| formula | system | method | remark | result |
|---|---|---|---|---|
| W(110) with a terrace Cl coverage of 5.3 nm⁻² | etch step *WO2 + *Cl → WO2Cl(g) (the W is an adatom, and takes Cl from the terrace), surface area of 1.13 nm² per cell | rev-vdW-DF2//r²SCAN+rVV10 | not checked against measurements | reaction energy (to the adsorbed products, before desorption) 0.25 eV; reaction energy (to the adsorbed product in its lowest form found) -0.10 eV |
| N on O's site in amorphous In-Ga oxide (In:Ga = 1:1) | at an O site originally bonded to Ga at 1.84 Å, Ga at 1.85 Å, In at 2.18 Å | DD-PBE0 | a learned potential made the glass; not checked against measurements, and a related check on crystals missed; a single hole may be bound too weakly; one site in one model | transition level below conduction band (+1/0) 1.98 eV; transition level below conduction band (0/-1) 1.43 eV; transition level above valence band (+1/0) 1.50 eV; transition level above valence band (0/-1) 2.05 eV |